## sodium molybdenum oxide Na$_{2}$MoO$_{4}$ (No. 2), (101) face
DFT (r2SCAN) results
specific surface energy: 0.4 J/m2

## lead vanadium oxide PbV$_{2}$O$_{7}$ (No. 5)
r2SCAN+U results
incompressibility: 70 GPa

## Na$_{4}$Mg$_{4}$CoBi$_{3}$ intermetallic (No. 12), (001) face
DFT (r2SCAN) results
non-dissociative CH$_{4}$ adsorption energy with the r2SCAN functional: -0.09 eV

## copper aluminum telluride Cu$_{2}$AlTe$_{3}$ (No. 36)
DFT-PBEsol results
ΔE$_{f}$: -0.2 eV/atom